{"compound": "VAl2Cl8", "space_group": "C2/c", "system": "neutral V interstitial, 44-atom cell", "method": "r2SCAN+D3(BJ)", "net magnetic moment of the simulation cell (spin only) [μ_B]": 11, "maximum atom-resolved spin moment [μ_B]": 2.607}
{"compound": "trigonal KCrS2 (potassium chromium disulfide)", "space_group": "P-3m1, no. 164", "system": "(11-20)-oriented surface, 3.6 Å film", "method": "PBEsol", "total magnetic moment per atom [Bohr magnetons per atom]": 0.75}
{"compound": "orthorhombic AuRb4Br3", "space_group": "Cmmm, no. 65", "system": "neutral V_Br (site 2 of 2), 32-atom cell", "method": "r2SCAN", "net magnetic moment of the simulation cell (spin only) [μ_B]": 1, "maximum atom-resolved spin moment [μ_B]": 0.020}
{"compound": "orthorhombic SrLi2AsH(100) slab", "space_group": "Cmcm, no. 63", "system": "4.2 Å film", "method": "r2SCAN+SOC", "valence band maximum below the vacuum level [eV]": 3.63}
{"compound": "monoclinic Al9TaTi2", "space_group": "C2/m, no. 12", "method": "PET-MAD-S 1.6 (machine-learned potential)", "K_0 [GPa]": 106}
{"compound": "rhombohedral AgF2H", "space_group": "R-3m, no. 166", "method": "r2SCAN", "unit-cell parameter a [angstrom]": 3.677, "lattice parameter c [angstrom]": 14.24}
{"compound": "CeSF", "space_group": "P4/nmm", "system": "(100) surface, 13.6 Å film", "method": "PBEsol", "density of states within about 0.2 eV of the Fermi energy [states/eV per atom]": 2.355, "DOS spin polarization near E_F [%]": 96.31, "maximum atom-resolved spin moment [μ_B]": 0.845}
{"compound": "orthorhombic AlGaScN3", "space_group": "Cmc21, no. 36", "system": "neutral V_Sc, 24-atom cell, from the pure elements", "method": "HSE06", "remark": "doubtful: it includes the strain energy of another functional's geometry", "E_form [eV]": 9.64}
{"compound": "trigonal BSe (boron monoselenide)", "space_group": "P-3m1, no. 164", "system": "2D sheet, 2 layers", "method": "HSE06+D3", "remark": "doubtful: the cell may not be fully relaxed", "computed direct band gap [eV]": 3.978}
{"compound": "ordered W0.5Mo0.5S0.5Se1.5", "system": "neutral V_Se (site 2 of 3) in a sheet, 36-atom cell, from the pure elements", "method": "LDA", "remark": "doubtful: it includes the strain energy of another functional's geometry", "E_form [eV]": 2.96}
{"compound": "monoclinic Nb3TaTi", "space_group": "C2/m, no. 12", "method": "PBEsol", "remark": "without LO-TO splitting", "maximum zone-center phonon frequency (no LO-TO splitting) [1/cm]": 225}
{"compound": "tetragonal Ga3Ag5Sr2", "space_group": "P-4m2, no. 115", "system": "neutral Ga_Ag (site 2 of 4), 30-atom cell", "method": "r2SCAN", "mean outward displacement of first-shell atoms from the defect site [angstrom]": -0.025, "greatest distance moved by any host atom [angstrom]": 0.106}
{"compound": "monoclinic Al7In4GeAs10Sb2", "space_group": "Cm, no. 8", "system": "far pair", "method": "OFR2", "computed energy gap between occupied and unoccupied states [eV]": 0.000}
{"compound": "orthorhombic Pt4LaSi", "space_group": "Cmmm, no. 65", "method": "PBEsol+SOC", "density of states within about 0.4 eV of the Fermi energy [states/eV per atom]": 0.433}
{"compound": "CuPdSr2As4", "system": "(110) surface slab, about 8 Å thick (on the ordered crystal's own axes), with Pt for the outermost Pd", "method": "r2SCAN", "density of states within about 0.2 eV of the Fermi energy [states/eV per atom]": 0.431}
{"compound": "ZrSSe", "space_group": "Pmn21", "system": "sheet, 2 layers", "method": "r2SCAN+D3(BJ)-ATM", "valence band maximum below the vacuum level [eV]": 6.23}
{"compound": "rhombohedral LaB2C", "space_group": "R-3m, no. 166", "system": "neutral B_C, 48-atom cell, from the pure elements", "method": "TM", "remark": "doubtful: it includes the strain energy of another functional's geometry", "E_form [eV]": 0.79}
{"compound": "tetragonal Ga10NiCoSc2", "space_group": "P4/mmm, no. 123", "system": "neutral V_Ga (next to 8 Ga and 4 Sc), 28-atom cell, from the pure elements", "method": "LDA", "remark": "doubtful: it includes the strain energy of another functional's geometry", "E_form [eV]": 1.32}
{"compound": "tetragonal AlMnSi", "space_group": "P4/nmm, no. 129", "method": "LDA", "density of states within about 0.2 eV of the Fermi energy [states/eV per atom]": 0.669, "DOS spin polarization near E_F [%]": -50.67, "maximum atom-resolved spin moment [μ_B]": 1.440}
{"compound": "Na2Ga2GeSe6", "space_group": "Fdd2", "method": "HSE06", "unit-cell parameter a [angstrom]": 13.19, "b [angstrom]": 23.96, "lattice parameter c [angstrom]": 7.729}
{"compound": "rhombohedral ordered Mg0.5Zn0.5HfPt2(10-10) slab", "space_group": "R-3m, no. 166", "system": "5.2 Å film", "method": "r2SCAN", "surface formation energy [J m-2]": 1.39}
{"compound": "wolframite-type indium vanadate", "system": "Sb_In, 1 in 4", "method": "PBEsol", "substitution energy E_sub [eV]": 0.94}
{"compound": "rhombohedral LaMg8Sb6", "space_group": "R-3, no. 148", "system": "Bi_Sb, 1 in 12", "method": "r2SCAN+SOC", "remark": "doubtful: it includes the strain energy of another functional's geometry", "substitution energy E_sub [eV]": 0.54}
{"compound": "rhombohedral GeSb2Te4 (GST124)", "space_group": "R3m, no. 160", "system": "In_Sb (site 2 of 2), 1 in 8", "method": "LDA", "computed energy gap between occupied and unoccupied states [eV]": 0.157}
{"compound": "monoclinic Sn2Cu3Pd4", "space_group": "C2/m, no. 12", "method": "mBEEF", "density of states within about 0.4 eV of the Fermi energy [states/eV per atom]": 0.304}
{"compound": "tetragonal ordered Zr0.5Ti0.5PdCuAl", "space_group": "P-4m2, no. 115", "method": "PBEsol", "density of states within about 0.4 eV of the Fermi energy [states/eV per atom]": 0.455}
{"compound": "beta-YF3-type ytterbium fluoride(010) slab", "system": "10.1 Å film", "method": "r2SCAN", "electron work function [eV]": 8.55}
{"compound": "orthorhombic ordered In0.875Ga0.125Sb", "space_group": "Pmm2, no. 25", "system": "neutral V_In (site 1 of 5), 32-atom cell, from the pure elements", "method": "PET-MAD-S 1.6 (machine-learned potential)", "E_form [eV]": 2.68}
{"compound": "YZn2Ga2", "space_group": "I4/mmm", "system": "(100) surface, 6.1 Å film", "method": "r2SCAN", "remark": "doubtful: the cells may differ in a second way, such as a distortion that only some of them made, so their differences needn't come from the stated change", "surface formation energy [J m-2]": 1.18}
{"compound": "tetragonal Al3Ga4MgBa2", "space_group": "P-4m2, no. 115", "system": "neutral Mg_Ba, 30-atom cell", "method": "HSE12s", "density of states within about 0.4 eV of the Fermi energy [states/eV per atom]": 0.289}
{"compound": "TiSnS2Se2", "space_group": "Imm2", "system": "(110) surface, 15.3 Å film", "method": "PET-OMat-S (machine-learned potential)", "surface formation energy [J m-2]": 0.21}
{"compound": "rhombohedral Fe9Y2Lu", "space_group": "R-3m, no. 166", "method": "N12", "density of states within about 0.4 eV of the Fermi energy [states/eV per atom]": 1.131, "DOS spin polarization near E_F [%]": -21.67, "maximum atom-resolved spin moment [μ_B]": 2.156}